Compound, Space group, System, Theory, Result
niobium, Im-3m, "+2% biaxial strain in (001), no Poisson relaxation", r2SCAN, nearest-neighbor distance averaged over all atoms 2.898 Å; shortest bond length from Nb to its first coordination sphere 2.898 Å; maximum first-shell bond length around niobium 2.898 Å
BaZn2O3, Immm, cell parameters taken from SrZn2O3, HSE06, nearest-neighbor distance averaged over all atoms 2.100 Å; mean Ba-site bond distance (CN = 8) 2.724 Å
Ta2W2Al, I4/mmm, cell parameters taken from Ta2W2Cu, r2SCAN, nearest-neighbor distance averaged over all atoms 2.725 Å; mean Al-site bond distance (CN = 8) 2.755 Å
Pb2NiF6, P-3, cell parameters taken from Sn2NiF6, rVV10, nearest-neighbor distance averaged over all atoms 2.158 Å; mean Pb-site bond distance (CN = 9) 2.623 Å
GaAlP2, Pmc21, on the lattice of GaAlAs2, r2SCAN, nearest-neighbor distance averaged over all atoms 2.451 Å; mean P-site bond distance (CN = 4) 2.457 Å
AgAuIn2, Amm2, cell parameters taken from AgZnIn2, r2SCAN, nearest-neighbor distance averaged over all atoms 2.752 Å; mean Au-site bond distance (CN = 9) 2.900 Å
WInO4, Cmmm, "+3% biaxial strain in the (001) plane, other dimensions held", r2SCAN, nearest-neighbor distance averaged over all atoms 2.007 Å; shortest bond length from In to its first coordination sphere 2.183 Å; maximum first-shell bond length around indium 2.242 Å
NaLi2As, Fm-3m, cell parameters taken from NaLi2Sb, r2SCAN, nearest-neighbor distance averaged over all atoms 2.945 Å; mean As-site bond distance (CN = 8) 2.945 Å
TaHfV2N4, Pmm2, cell parameters taken from TaNbV2N4, r2SCAN, nearest-neighbor distance averaged over all atoms 2.116 Å; mean Hf-site bond distance (CN = 6) 2.185 Å
In4SbP3, Pm-3m, cell parameters taken from In4SbAs3, r2SCAN, nearest-neighbor distance averaged over all atoms 2.900 Å; mean P-site bond distance (CN = 6) 2.900 Å
KVCl6, R-3, cell parameters taken from RbVCl6, r2SCAN, nearest-neighbor distance averaged over all atoms 2.416 Å; mean K-site bond distance (CN = 12) 3.538 Å
GeSi5C6, Pmm2, cell parameters taken from SnSi5C6, r2SCAN, nearest-neighbor distance averaged over all atoms 1.923 Å; mean Ge-site bond distance (CN = 4) 1.997 Å